Simulation summary

formula & space group & case & functional & remark & result \\
\hline
Y$_{3}$Sc$_{2}$In$_{2}$N$_{7}$ & R3m & La$_{Y}$ (site 1 of 3), 1 in 9 & r2SCAN & - & cell parameter a 3.372 Å; c 56.69 Å; average distance from the dopant site to its 6 nearest neighbors 2.492 Å; change in average atomic volume 1.353 % \\
Y$_{3}$GeTe$_{2}$ & C2/m & - & PBEsol & - & Debye temperature derived from elastic moduli 284.3 K \\
NiAs-type TiSe & P6$_{3}$/mmc & W$_{Ti}$, 1 in 18 & LDA & - & near-Fermi-level density of states (DOS, window half-width ≈ 0.4 eV) 0.721 states/eV per atom \\
InGa4N2As3 & R3m & (11-20) surface, 7.4 Å film & HSEsol & - & conduction band minimum below the vacuum level 3.69 eV \\
ScPdGa & Pnma & (001) surface, 3.7 Å film & HSE06 & doubtful & WF 4.21 eV \\
Nb5MoN6 & P-31m & - & HSE12 & doubtful: it includes the strain energy of another functional's geometry & excess enthalpy over a mechanical mixture of P63/mmc MoN and P63/mmc NbN -11.47 meV per atom \\
Tl2MnSnCl6 & R-3 & (11-20) surface, 3.7 Å film & PBEsol & not the ground state & theoretical band-gap energy 0.88 eV \\
BaPt2CuGa4 & R-3m & - & PBEsol & - & near-Fermi-level density of states (DOS, window half-width ≈ 0.4 eV) 0.424 states/eV per atom \\